Simulation summary

crystal, space group, method, remark, energy of mixing from CsPbBr3 and RbPbBr3 in the Pnma structure [meV/atom]
CsRb3Pb4Br12, "Pm, #6", r2SCAN+rVV10, doubtful: it includes the strain energy of another functional's geometry, 0.148